Simulation summary

Task: estimate the r²SCAN result for the (010) surface of SnGe2Se2Te in Cmc21 (9.1 Å film).
Answer: specific surface energy 0.15 J m⁻²

Task: estimate the PET-OMAD-S (machine-learned potential) result for Nb₄GeC₂Sb in No. 187.
Answer: compression modulus 176 GPa

Task: estimate the HISS result for HfTi₃Mn₃Ir in No. 47 (remark: doubtful: the cells may be in different spin or electronic states, so their differences needn't come from the stated change).
Answer: density of states within about 0.4 eV of the Fermi energy 0.247 states/eV per atom, electron spin polarization in an energy window around EF -48.63 % and maximum atom-resolved spin moment 1.392 μB

Q: What does HISS give for a (100)-oriented surface of LaCuIn₂ in No. 63 (9.0 Å film)?
A: The theoretical band gap Eg is 0.00 eV.

Task: estimate the GGA-PBEsol result for the neutral point defect Hᵢ in Hf₂SnGeO₈ in No. 10 (24-atom cell, from the pure elements).
Answer: defect formation enthalpy ΔHf 0.70 eV

Task: estimate the HSE12s result for the point defect Pd_Pt (next to 6 Cu, 2 In and 4 Pt) in Pt₃Cu₂In in No. 12 (1 in 18).
Answer: density of states within about 0.4 eV of the Fermi energy 0.250 states/eV per atom

Q: What does GGA-PBEsol give for ordered In₀.₆Ga₀.₄Sb in No. 119?
A: The volume is 32.1 Å3/atom.

Q: What does HSE06 give for Se substituting for S in AgCNS in Pnnm (6.25% Se)?
A: The unit-cell edge length a is 7.223 angstrom, the b-axis length is 11.49 angstrom, the unit-cell parameter c is 4.282 angstrom, the ⟨dNN⟩ at the dopant site is 1.815 angstrom and the relative change in mean atomic volume is 0.643 %.

Task: estimate the HSE12 result for the point defect Ge_As in ordered TaAs₀.₄P₀.₆ in No. 187 (1 in 6).
Answer: density of states within about 0.4 eV of the Fermi energy 0.161 states/eV per atom

Q: What does HSEsol give for the point defect Te_Se (site 1 of 3) in a sheet of GaSe (1 in 18)?
A: The electron affinity is 3.40 eV.

Task: estimate the GGA-PBEsol result for a (101)-oriented surface of Ta₅Nb₂ in No. 139 (9.7 Å film).
Answer: specific surface energy 2.81 J m⁻²

Q: What does HSE03 give for an isolated sheet of SbAsTe₃ in No. 12 (1 layer)?
A: The electron affinity is 4.24 eV.

Q: What does GGA-PBEsol give for Nb₂VO₆ in No. 136 (remark: not the ground state)?
A: The density of states within about 0.4 eV of the Fermi energy is 0.492 states/eV per atom, the electron spin polarization in an energy window around EF is 32.51 % and the maximum atom-resolved spin moment is 1.571 μB.

Q: What does r2SCAN+rVV10 give for the point defect Zr_La (site 1 of 2) in La₂TaNbO₈ in No. 3 (1 in 4) (remark: doubtful: it includes the strain energy of another functional's geometry)?
A: The ΔE_sub is 1.84 eV.

Task: estimate the LDA result for AgAuIn₂O₄ in No. 10.
Answer: direction-averaged hole mass mh (harmonic mean) 0.531 m_e

Q: What does v2-sregTM give for a (10-10)-oriented surface of Sr₂Cu₃Al₆ in No. 189 (6.7 Å film) (remark: doubtful)?
A: The density of states within about 0.2 eV of the Fermi energy is 0.385 states/eV per atom.

Task: estimate the MS-B86bl result for the neutral point defect Hᵢ in Mg₃Pd₂Ag₃ in No. 189 (24-atom cell, from the pure elements) (remark: doubtful: it includes the strain energy of another functional's geometry).
Answer: defect formation enthalpy ΔHf 0.34 eV

Q: What does PBEsol+DMFT give for a (11-20)-oriented surface of V₂CoNiSi₂ in No. 166 (7.6 Å film)?
A: The largest lasting magnetic moment of any d shell in the paramagnetic regime is 2.335 μB and the max. d-shell μ_inst is 2.843 μB.

Q: What does GW (G0W0 from r2SCAN) give for a (100)-oriented surface of MgC₂ in No. 136 (11.8 Å film)?
A: The theoretical band gap Eg is 4.61 eV.

Task: estimate the r²SCAN result for a neutral Hf vacancy (site 4 of 4) in Hf4Ti2CN5 in P3m1 (48-atom cell, from the pure elements).
Answer: defect formation enthalpy ΔHf 5.07 eV

Task: estimate the GGA-PBEsol result for Pt₅Zn₄Ga in No. 123.
Answer: density of states within about 0.2 eV of the Fermi energy 0.230 states/eV per atom

Task: estimate the HSE06 result for the neutral point defect Si_Ge (site 2 of 2) in ordered Sn₀.₂₅Si₀.₂₅Ge₀.₅ in No. 26 (32-atom cell, from the pure elements).
Answer: defect formation enthalpy ΔHf 0.13 eV

Task: estimate the r²SCAN result for the neutral point defect Yᵢ in CaYSc₂Se₄ in No. 10 (32-atom cell).
Answer: density of states within about 0.4 eV of the Fermi energy 0.517 states/eV per atom

Task: estimate the r²SCAN result for the point defect Al_Zn in Sc₄AgZn₂In in No. 166 (1 in 8).
Answer: unit-cell edge length a 4.833 angstrom, unit-cell parameter c 23.69 angstrom, ⟨dNN⟩ (dopant site, 14-fold coordination) 3.159 angstrom and relative change in mean atomic volume 0.272 %

Q: What does GGA-PBEsol give for the point defect Se_S in Ti₇As₂S₂ in No. 44 (1 in 6)?
A: The density of states within about 0.4 eV of the Fermi energy is 0.653 states/eV per atom.

Q: What does r²SCAN give for Zr substituting for Hf (site 3 of 3) in Hf3Ti3C2N4 in P3m1 (1 in 12)?
A: The unit-cell edge length a is 3.139 angstrom, the unit-cell parameter c is 15.29 angstrom, the ⟨dNN⟩ (dopant site, 6-fold coordination) is 2.268 angstrom and the relative change in mean atomic volume is 0.185 %.

Q: What does r2SCAN-L give for In2Ga4TeS3Se2 in Cm?
A: The direction-averaged hole mass mh (harmonic mean) is 0.883 m_e.

Q: What does HISS give for a (010)-oriented surface of Sc₂S₃ in No. 70 (10.3 Å film) (remark: doubtful: it includes the strain energy of another functional's geometry)?
A: The specific surface energy is 0.55 J m⁻².

Q: What does GGA-PBEsol give for WMoRhCo₅ in No. 38?
A: The unit-cell edge length a is 4.088 angstrom, the b-axis length is 5.152 angstrom, the unit-cell parameter c is 8.828 angstrom, the crystallographic density Dx is 12.10 g/cm^3, the mean NN distance is 2.486 angstrom and the mean separation ⟨d⟩ between rhodium and its 12 closest neighbors is 2.553 angstrom.

Task: estimate the r2SCAN+SOC result for Nb substituting for Ti in Ti2IrRhNi2Al2 in P-4m2 (1 in 8) (remark: doubtful: it includes the strain energy of another functional's geometry).
Answer: ΔE_sub 1.13 eV

Q: What does PET-OMAD-S (machine-learned potential) give for a neutral C interstitial in SrScPt2In in I-4m2 (25-atom cell, from the pure elements)?
A: The defect formation enthalpy ΔHf is 2.04 eV.

Q: What does HSE06 give for a (11-20)-oriented surface of Ta₂WMoP₄ in No. 187 (8.1 Å film) (remark: doubtful: it includes the strain energy of another functional's geometry)?
A: The specific surface energy is 2.71 J m⁻².